Calculated properties

ligand-exchange pathway from RuOF₄ + BCl₃ to RuOClF₃ + BCl₂F in the gas phase
functional: ωB97X-D3(BJ)
bond length r(Ru–F) (reactant 1, reacting bond): 1.83 Å
Mayer bond order of the first reactant's reacting ruthenium–fluorine bond: 0.83
Ru partial charge in the first reactant (Hirshfeld scheme): 1.00 e
B–Cl bond length (reacting bond, second reactant): 1.74 Å
MBO(B–Cl) for the reacting bond in the second reactant: 1.33
boron partial charge in reactant 2 (Hirshfeld scheme): 0.16 e